Computed values

1T-HfS2, C_{Hf}
functional: DD-RSH-CAM
shortest C–S separation, defect charge +2: 1.72 Å
displacement of C from the lattice site in charge state +2: 1.41 Å
shortest C–S separation, defect charge 0: 1.72 Å
displacement of C from the lattice site in charge state 0: 1.25 Å
shortest C–S separation, defect charge -1: 1.75 Å
displacement of C from the lattice site in charge state -1: 1.25 Å